{"formula": "AgSbSCl2", "sg": "Cmcm, orthorhombic", "xc": "r²SCAN+rVV10", "effective electron mass in the a direction [mₑ]": 0.18, "effective electron mass in the c direction [mₑ]": 0.41, "electron effective mass along b [mₑ]": 8.0}
{"formula": "AgPdYLa", "sg": "Amm2, orthorhombic", "xc": "r2SCAN", "spectral width of the hyperbolic regime [eV]": 0.00, "average imaginary part of the interband relative permittivity (800–2500 nm)": 34}
{"formula": "V2Sr4O9", "sg": "P-3c1, trigonal", "xc": "r2SCAN", "V 3d orbital occupancy per atom": 2.8, "V 3d-band center vs. VBM (occupied states) [eV]": -3.64, "O 2p orbital occupancy per atom": 5.0, "O 2p-band center vs. VBM (occupied states) [eV]": -2.32}
{"formula": "CaHfTeO6", "sg": "P-31c", "xc": "r²SCAN+SOC", "magnitude of the valence-band spin splitting [meV]": 0.00, "spin-splitting coefficient αVB [eV Å]": 0.00, "conduction-band spin splitting Δc [meV]": 0.00, "spin-splitting coefficient α for conduction electrons [eV Å]": 0.00}
{"formula": "OsFeO4", "sg": "I41md, tetragonal", "xc": "HSE06", "theoretical bandgap [eV]": 1.33}
{"formula": "PaCo2Ba2O6", "sg": "R-3m, rhombohedral", "xc": "r²SCAN+U", "modulus of the Co atomic spin moment with SO coupling [μ_B]": 2.15}
{"formula": "Fe7Zn2O12", "sg": "I41/amd, tetragonal", "xc": "r²SCAN+U", "elastic shear modulus [GPa]": 71.2, "elastic modulus (E) [GPa]": 189, "Poisson's coefficient ν": 0.33, "density ρ [g/cm3]": 5.21, "K [GPa]": 182, "Ranganathan–Ostoja-Starzewski anisotropy index": 0.55}
{"formula": "Pu3UTl3Te8", "sg": "R-3m, rhombohedral", "xc": "r²SCAN+rVV10", "largest magnetic moment from the spin density integrated over an atomic sphere [μ_B]": 4.97}